Computed values

[r2SCAN] V8Co in I4/mmm, #139: formation energy from the elements = -0.1 eV/atom
[r2SCAN] BaErAgS3 in C2/m, #12: formation energy from the elements = -1.9 eV/atom
[r2SCAN] MnAg20Au15 in Pmm2, #25: formation energy from the elements = -0.1 eV/atom
[r2SCAN] Ba2Zn(PO4)2 in C2/m: formation energy from the elements = -2.8 eV/atom
[r2SCAN] LiAgZn6 in Pmm2: formation energy from the elements = -0.1 eV/atom
[r2SCAN+rVV10] RbAsF6 in R-3, #148: formation energy from the elements = -2.7 eV/atom
[r2SCAN] Ti16C in P-3m1, no spin: formation energy from the elements = -0.1 eV/atom
[r2SCAN] TeSe in P1, #1: formation energy from the elements = 0.0 eV/atom
[r2SCAN+rVV10] Cs3CuS2 in R-3c, #167: formation energy from the elements = -1.1 eV/atom
[r2SCAN] Pr3Mo2N6 in I4/mmm: formation energy from the elements = -1.2 eV/atom
[r2SCAN] W3Be2B2 in Immm: formation energy from the elements = -0.3 eV/atom
[r2SCAN] La2Cu9In3 in Pnnm, #58: formation energy from the elements = -0.2 eV/atom